formula  space group  system  functional  remark  result
Ru2Ge3  P-4c2  interstitial B  DFT-r2SCAN  may include the filling of a band  B binding energy (one added atom) -2.80 eV
Fe7InN2  Fm-3m  interstitial boron atom (B_{i})  DFT-r2SCAN  -  B binding energy (one added atom) -1.38 eV; relaxation volume Ω_rel of an interstitial boron atom 4.2 Å3; net spin moment change of the simulation cell after inserting one boron atom -1.94 μB
Ti2SiC MAX phase  -  interstitial boron atom (B_{i})  DFT-r2SCAN  sensitive to the k-mesh  B binding energy (one added atom) -0.27 eV
Sc5Zr3N8  R-3m  interstitial B  DFT-r2SCAN  with one N atom pushed out of its site  B binding energy (one added atom) -4.75 eV; relaxation volume Ω_rel of an interstitial boron atom 15.1 Å3
Co14Al  P42/mnm  interstitial boron atom (B_{i})  DFT-r2SCAN  -  B binding energy (one added atom) -0.45 eV; relaxation volume Ω_rel of an interstitial boron atom 6.4 Å3; net spin moment change of the simulation cell after inserting one boron atom -1.59 μB
Sr5La5CuNi4O20  P1  interstitial boron atom (B_{i})  r2SCAN+U  -  B binding energy (one added atom) 3.77 eV; relaxation volume Ω_rel of an interstitial boron atom 28.4 Å3; net spin moment change of the simulation cell after inserting one boron atom 3 μB
pyrochlore Gd2Ru2O7  -  interstitial boron atom (B_{i})  DFT-r2SCAN  -  B binding energy (one added atom) 0.31 eV; relaxation volume Ω_rel of an interstitial boron atom 15.8 Å3; net spin moment change of the simulation cell after inserting one boron atom 0.99 μB
Co3Pt5  Cmmm  interstitial boron atom (B_{i})  DFT-r2SCAN  -  B binding energy (one added atom) -0.18 eV; relaxation volume Ω_rel of an interstitial boron atom 7.4 Å3; net spin moment change of the simulation cell after inserting one boron atom -1.04 μB
ZnBeGe2N4  I-4  interstitial boron atom (B_{i})  DFT-r2SCAN  with the framework broken  B binding energy (one added atom) -4.54 eV
Sc3HfN4  Cmmm  interstitial boron atom (B_{i})  DFT-r2SCAN  -  B binding energy (one added atom) -5.03 eV; relaxation volume Ω_rel of an interstitial boron atom 14.7 Å3; net spin moment change of the simulation cell after inserting one boron atom 0.00 μB
HfTaN2  Pbcm  interstitial B  DFT-r2SCAN  with one N atom pushed out of its site  B binding energy (one added atom) -3.07 eV; relaxation volume Ω_rel of an interstitial boron atom 12.3 Å3
SrZnBi2  I4/mmm  interstitial boron atom (B_{i})  r2SCAN+rVV10  sensitive to the k-mesh, with the framework broken  B binding energy (one added atom) -2.75 eV
Ba4HfO6  R-3c  interstitial B  DFT-r2SCAN  -  B binding energy (one added atom) -2.59 eV; relaxation volume Ω_rel of an interstitial boron atom 18.2 Å3; net spin moment change of the simulation cell after inserting one boron atom 1 μB
MgAl6O10  Cm  interstitial boron atom (B_{i})  DFT-r2SCAN  may include the filling of a band  B binding energy (one added atom) -8.44 eV
Re2RhPt8  C2/m  interstitial B  DFT-r2SCAN  -  B binding energy (one added atom) 0.30 eV; relaxation volume Ω_rel of an interstitial boron atom 8.9 Å3; net spin moment change of the simulation cell after inserting one boron atom 0.00 μB
Zr3GaO  Cmcm  interstitial boron atom (B_{i})  DFT-r2SCAN  -  B binding energy (one added atom) -0.77 eV; relaxation volume Ω_rel of an interstitial boron atom 9.2 Å3; net spin moment change of the simulation cell after inserting one boron atom 0.00 μB
Ti4GeN2  Cmcm  interstitial boron atom (B_{i})  DFT-r2SCAN  with one N atom pushed out of its site  B binding energy (one added atom) -2.56 eV; relaxation volume Ω_rel of an interstitial boron atom 12.6 Å3
Hf3Sn  I4/mmm  interstitial B  DFT-r2SCAN  -  B binding energy (one added atom) -0.01 eV; relaxation volume Ω_rel of an interstitial boron atom 8.6 Å3; net spin moment change of the simulation cell after inserting one boron atom 0.00 μB
Sc2(CN2)3  R-3c  interstitial boron atom (B_{i})  DFT-r2SCAN  with the framework broken  B binding energy (one added atom) -2.63 eV
Hf2Al3C4  P63/mmc  interstitial B  DFT-r2SCAN  -  B binding energy (one added atom) -3.78 eV; relaxation volume Ω_rel of an interstitial boron atom 4.0 Å3; net spin moment change of the simulation cell after inserting one boron atom 0.00 μB
IrGe  Pnma  interstitial boron atom (B_{i})  DFT-r2SCAN  in a cell of 16 atoms  B binding energy (one added atom) -0.36 eV; relaxation volume Ω_rel of an interstitial boron atom 8.8 Å3
La3Co  Pnma  interstitial B  DFT-r2SCAN  -  B binding energy (one added atom) -0.38 eV; relaxation volume Ω_rel of an interstitial boron atom 17.7 Å3; net spin moment change of the simulation cell after inserting one boron atom -0.35 μB
Ba3CaRu2O9  P63/mmc  interstitial boron atom (B_{i})  DFT-r2SCAN  -  B binding energy (one added atom) 1.66 eV; relaxation volume Ω_rel of an interstitial boron atom 14.9 Å3; net spin moment change of the simulation cell after inserting one boron atom 1 μB
Cu7Si  Fm-3m  interstitial boron atom (B_{i})  DFT-r2SCAN  -  B binding energy (one added atom) -1.81 eV; relaxation volume Ω_rel of an interstitial boron atom 10.8 Å3; net spin moment change of the simulation cell after inserting one boron atom 0.00 μB